Calculated properties

Calculations on an O atom (bonded to 3 Ga at 1.85 to 1.94 Å) in amorphous In-Ga oxide (In:Ga = 1:5) (defect-free, quenched sample 3) with r²SCAN with semicore states (remark: such values missed their lab check; a learned potential made the glass) yield a nuclear quadrupole coupling constant C_Q of ¹⁷O of 6.18 MHz.
Calculations on an O atom (bonded to 3 Ga; 2.98 Å from the defect) at interstitial H (charge -1; as H on metal; nearest metals Ga at 1.6 Å, Ga at 2.5 Å, Ga at 3.0 Å, Ga at 3.2 Å and Ga at 3.3 Å) in amorphous Ga2O3 (a-Ga2O3) with HSE06 on r²SCAN geometries (remark: such values missed their lab check; a learned potential made the glass; usually not the lowest form at this charge; includes a lasting rearrangement of the glass) yield a nuclear quadrupole coupling constant C_Q of ¹⁷O of 5.65 MHz.
Calculations on an O atom (bonded to 4 In; 3.51 Å from the defect) at interstitial H (charge -1; as H on metal; nearest metals In at 1.9 Å, In at 1.9 Å, In at 3.2 Å, In at 3.2 Å and In at 3.5 Å) in amorphous InZnO_x (In/Zn = 5/1) with DFT (r2SCAN) (remark: such values missed their lab check; a learned potential made the glass; usually not the lowest form at this charge; includes a lasting rearrangement of the glass; the sign means little, as η is near 1) yield a nuclear quadrupole coupling constant C_Q of ¹⁷O of 2.48 MHz and an electric-field-gradient (EFG) asymmetry η of 0.96.
With DFT (r2SCAN), we obtain for an O atom (bonded to 2 In and 1 Ga; 3.04 Å from the defect) at an O vacancy with one H 3.9 Å away (charge -1; as H on metal; the missing O was bonded to 2 In and 1 Ga; the metals nearest to the vacant site are In at 1.6 Å, In at 2.0 Å, In at 2.9 Å, In at 3.5 Å and Ga at 3.5 Å) in InGaZnO4 in a low-density amorphous state at 5.24 g/cm³ (remark: such values missed their lab check; a learned potential made the glass; metals trap two of the electrons, and in HSE06 such forms are almost never as stable as charge +1) a nuclear quadrupole coupling constant C_Q of ¹⁷O of 3.64 MHz and an electric-field-gradient (EFG) asymmetry η of 0.28.
Calculations on an O atom (bonded to 2 Ga and 2 Zn; to 1 Ga and 3 Zn without the defect; 3.52 Å from the defect) at interstitial H (charge -1; as a hydroxyl; nearest metals Zn at 2.4 Å, Zn at 2.5 Å, Ga at 2.6 Å, Ga at 2.7 Å and Zn at 2.7 Å) in amorphous GaZnO_x (Ga/Zn = 1/1) with DFT (r2SCAN) (remark: such values missed their lab check; a learned potential made the glass; metals trap two of the electrons; includes a lasting rearrangement of the glass) yield a nuclear quadrupole coupling constant C_Q of ¹⁷O of -3.84 MHz and an electric-field-gradient (EFG) asymmetry η of 0.47.
Calculations on an O atom (bonded to 1 In and 2 Ga; 3.15 Å from the defect) at an O vacancy with one H 3.4 Å away (charge -1; as H on metal; the missing O was bonded to 3 In and 1 Zn; the metals nearest to the vacant site are Ga at 1.6 Å, In at 1.7 Å, In at 2.4 Å, Zn at 3.0 Å and In at 3.6 Å) in a-In–Ga–Zn–O with cation ratio In:Ga:Zn = 2:1:1 with HSE06 on r²SCAN geometries (remark: such values missed their lab check; a learned potential made the glass; metals trap two of the electrons, and in HSE06 such forms are almost never as stable as charge +1; the sign means little, as η is near 1) yield a nuclear quadrupole coupling constant C_Q of ¹⁷O of -5.01 MHz.
With DFT (r2SCAN), we obtain for an O atom (bonded to 1 Ga and 3 Zn; 2.49 Å from the defect) (the lower in coupling of 2 such) at an O vacancy holding one H (charge +1; as H on metal; the missing O was bonded to 5 Zn; nearest metals Zn at 1.9 Å, Zn at 2.3 Å, Zn at 2.3 Å, Zn at 2.4 Å and Zn at 2.7 Å) in amorphous GaZnO_x (Ga/Zn = 1/5) (remark: such values missed their lab check; a learned potential made the glass) a nuclear quadrupole coupling constant C_Q of ¹⁷O of -3.62 MHz and an electric-field-gradient (EFG) asymmetry η of 0.20.
With LAK on r²SCAN geometries, we obtain for an O atom (bonded to 1 In, 1 Ga and 1 Zn; 3.37 Å from the defect) at interstitial H (charge -1; as a hydroxyl; nearest metals Ga at 2.2 Å, Zn at 2.4 Å, Zn at 2.5 Å, Ga at 2.5 Å and Zn at 2.6 Å) in a-In–Ga–Zn–O with cation ratio In:Ga:Zn = 1:2:1 (remark: such values missed their lab check; a learned potential made the glass; metals trap two of the electrons, and in HSE06 such forms are almost never as stable as charge +1; includes a lasting rearrangement of the glass) a nuclear quadrupole coupling constant C_Q of ¹⁷O of 5.12 MHz.